First-principles data

Task: estimate the SevenNet-l3i5 (machine-learned potential) result for VSiP (P4/nmm).
Answer: volume per atom 14 Å3/atom

Q: What does r²SCAN give for CsKInBi (R3m) (at 0.5 GPa)?
A: The conduction-band effective mass is 0.43 mₑ.

Q: What does mBEEF give for InIr$_{4}$Mg$_{2}$Ge$_{3}$ (P-4m2) (remark: doubtful)?
A: The density of states within about 0.2 eV of the Fermi energy is 0.297 states/eV per atom.

Task: estimate the r²SCAN+D4 result for SbOI (antimonyl iodide) (P4/nmm).
Answer: calculated E$_{g}$ 1.6 eV

Q: What does HSE06 give for TiHfCa$_{2}$O$_{6}$ (I4/m) (at 6 GPa) (remark: doubtful)?
A: The hole conductivity effective mass (directional harmonic mean) is 0.702 mₑ.

Task: estimate the PBEsol result for CuRhFe (P4/nmm).
Answer: density of states within about 0.2 eV of the Fermi energy 1.092 states/eV per atom, spin polarization ratio near the Fermi energy -8.27 %, max. atomic spin moment m$_{s}$ 2.408 μ_B, MAE per atom (> 0 for easy axis) 0.028 meV per atom, MCA energy density (+ easy axis, − easy plane) 0.370 MJ/m³ and orbital part of the moment on the most strongly magnetic element 0.063 μ_B

Q: What does HSE06+D3 give for C$_{3}$I$_{3}$P$_{3}$ (R-3c) (at 3 GPa)?
A: The volume per atom is 24 Å3/atom.

Task: estimate the r²SCAN result for AuAg (Pmma) (remark: doubtful: two programs disagree under PBEsol).
Answer: n at 589 nm 0.505 and n at 193 nm 1.167